| compound | symmetry | system | method | remark | relative energy vs. the I41/amd polymorph [meV atom⁻¹] |
|---|---|---|---|---|---|
| AuBr | P63mc | - | PBE+D3(BJ) | doubtful | 220.0 |
| H2O | Cmc21 | - | DFT-LDA | doubtful: it includes the strain energy of another functional's geometry | -40.93 |
| antimony (Sb) | P4/mmm, tetragonal | - | PET-MAD-S 1.6 (machine-learned potential) | - | -112.8 |
| PbTh | R-3m, rhombohedral | - | PET-MAD-S 1.6 (machine-learned potential) | - | 158.1 |
| sodium lanthanum sulfide (NaLaS2) | R-3m, rhombohedral | - | GGA-PBEsol | - | -3.27 |
| MgLu2S4 | Fd-3m | started as Fd-3m | PBE+D3 | doubtful: it includes the strain energy of another functional's geometry | -0.120 |
| copper(I) chloride (CuCl) | P42/ncm, tetragonal | - | PET-MAD-S 1.6+D3(BJ) (machine-learned potential) | - | -10.23 |